Simulation summary

Neutral Li_Zr in LiYHfZr [P3m1, no. 156] (supercell size: 36 atoms) was studied in DFT-PBEsol, where its density of states within about 0.4 eV of the Fermi level equals 1.083 states/eV per atom. Within DFT-PBEsol, N substituting for C in Pb2CGe [R3m] (25% N) is found to have a density of states within about 0.4 eV of the Fermi level of 0.324 states/eV per atom. Within DFT (r2SCAN), CaCuO2 [P4/mmm] is found to have a density of states within about 0.4 eV of the Fermi level of 0.178 states/eV per atom. Sn_Bi in InBi [P4/nmm, no. 129] (12.5% Sn doping, +0.5% biaxial strain in the (001) plane) was studied in DFT-PBE, where its density of states within about 0.4 eV of the Fermi level equals 0.431 states/eV per atom. Within DFT-PBE, Mn_Ni (site 4 of 4) in Fe3Pt3Pd2Ni4 [Pmm2, no. 25] (25% Mn doping) is found to have a density of states within about 0.4 eV of the Fermi level of 0.971 states/eV per atom, a spin polarisation near the Fermi level of -45.70 %, a net spin moment of the cell of 16.53 μB and a largest spin moment on one atom of 3.538 μB. Within DFT-PBEsol, the (10-10) surface of WN [P63/mmc, no. 194] (4.9-Å-thick slab) is found to have a density of states within about 0.4 eV of the Fermi level of 0.454 states/eV per atom. A neutral O interstitial in TiZrN2 [P4/mmm] (32-atom cell) was studied in DFT (LDA), where its density of states within about 0.4 eV of the Fermi level equals 0.406 states/eV per atom. Cd3S2Se [P-3m1, no. 164] was studied in LAK, where its density of states within about 0.4 eV of the Fermi level equals 0.041 states/eV per atom. Within DFT-PBE, Cu_Ni in Co3Ni2Si10 [P-1, no. 2] (sublattice concentration 1/4) is found to have a density of states within about 0.4 eV of the Fermi level of 0.208 states/eV per atom. Sb_Te (next to 3 Mo) in TiMoTe4 [P-6m2, no. 187] (25% Sb doping) was studied in rev-vdW-DF2, where its density of states within about 0.4 eV of the Fermi level equals 0.812 states/eV per atom. Within PW91, SrAg2Ga [R-3m] (remark: doubtful) is found to have a density of states within about 0.4 eV of the Fermi level of 0.465 states/eV per atom. Al_In in Zr2InC MAX phase (sublattice concentration 1/8) was studied in DFT-PBEsol, where its density of states within about 0.4 eV of the Fermi level equals 0.337 states/eV per atom.